Simulation summary

1. Zn2Ni3O5 in R-3m, no. 166, FM: DFT (PBE) formation energy -0.8 eV/atom